Computed values

Task: estimate the rev-vdW-DF2 result for SnGeSeTe [Pmn21].
Answer: longest Sn bond length in the first coordination shell 2.856 angstrom

Task: estimate the GGA-PBE result for ordered Sn<sub>0.5</sub>Si<sub>0.5</sub>O<sub>2</sub> [Cmmm] (-1.5% biaxial strain parallel to (001)).
Answer: longest Sn bond length in the first coordination shell 2.067 angstrom and strain perpendicular to the (001) plane 1.049 %

Task: estimate the GGA-PBEsol result for SnGeSi4 [Imm2].
Answer: longest Sn bond length in the first coordination shell 2.550 angstrom

Task: estimate the GGA-PBE result for ordered Sn<sub>0.5</sub>Si<sub>2</sub>Ge<sub>1.5</sub>C [Cm] (+2% [001] uniaxial strain).
Answer: longest Sn bond length in the first coordination shell 2.251 angstrom and mean lateral strain ε<sub>lat</sub> -0.382 %

Q: What does GGA-PBEsol give for ordered Sn<sub>0.3125</sub>Ge<sub>0.3125</sub>Si<sub>0.375</sub> [Cm] (+2.25% biaxial strain parallel to (001))?
A: The longest Sn bond length in the first coordination shell is 2.780 angstrom and the strain perpendicular to the (001) plane is -1.689 %.

Q: What does GGA-PBEsol give for Ag3Cu3Sn2 [Pm] (+0.75% biaxial strain in the (001) plane)?
A: The longest Sn bond length in the first coordination shell is 3.220 angstrom and the strain perpendicular to the (001) plane is -1.253 %.

Q: What does GGA-PBEsol give for CuInSn<sub>2</sub>O<sub>6</sub> [Pmm2] (-2.4% [001] uniaxial strain)?
A: The longest Sn bond length in the first coordination shell is 2.104 angstrom and the mean lateral strain ε<sub>lat</sub> is 0.395 %.

Q: What does rev-vdW-DF2 give for Sn4AsF4Cl [Cm] (+1% biaxial strain in the (010) plane)?
A: The longest Sn bond length in the first coordination shell is 2.945 angstrom and the strain perpendicular to the (010) plane is -0.549 %.

Q: What does GGA-PBE give for Ag<sub>2</sub>NiSn [Pm] (+1.2% biaxial strain parallel to (001))?
A: The longest Sn bond length in the first coordination shell is 3.266 angstrom and the strain perpendicular to the (001) plane is -1.178 %.

Task: estimate the r²SCAN result for Sn3Ge4Si3 [Cm] (-3% biaxial strain in the (001) plane).
Answer: longest Sn bond length in the first coordination shell 2.767 angstrom and strain perpendicular to the (001) plane 2.129 %

Task: estimate the GGA-PBEsol result for SnGe7 [Amm2].
Answer: longest Sn bond length in the first coordination shell 2.597 angstrom

Task: estimate the r²SCAN result for ordered Sn<sub>0.25</sub>Si<sub>0.25</sub>Ge<sub>0.5</sub> [Pm] (-1.5% biaxial strain parallel to (100)).
Answer: longest Sn bond length in the first coordination shell 2.630 angstrom and strain perpendicular to the (100) plane 0.849 %